DFT results

Crystal	Symmetry	Case	Method	Result
high-temperature tetragonal La₂CuO₄	-	+2% uniaxial strain along [001], other dimensions held	DFT-PBEsol	density of states within about 0.2 eV of the Fermi level 0.152 states/eV per atom; energy relative to the unstrained cell 3.982 meV/atom; uniaxial stress, positive in tension 5.152 GPa
monoclinic Mg₂SnGeO₄	Cm	-2% uniaxial strain along [100]	rev-vdW-DF2	longest distance from Ge to its first shell of neighbours 2.273 Å; mean transverse strain 0.605 %